Computed values

bare TiN(100) versus amorphous Si3N4 with 4.3 NH2 and 4.3 NH per nm², initial uptake of RuO4 after the inhibitor benzotriazole (100 Pa; a full layer wherever it stays), precursor at 10 Pa | transition-state theory on r2SCAN+rVV10 (no better than guessing on published processes) (remark: this method missed its lab check on sticking probabilities; first steps on ideal surfaces, not a film's selectivity; one patch of a glass that a learned potential made; the slab has a lower form; this approach missed its lab check on selectivity; uptake on Si3N4 may be too low; uptake on TiN(100) is rough) | log10 of the uptake rate on TiN(100) over that on Si3N4 (150 °C) 3.1 | log10 of the uptake rate on TiN(100) over that on Si3N4 (250 °C) 2.3 | log10 of the uptake rate on TiN(100) over that on Si3N4 (350 °C) 1.5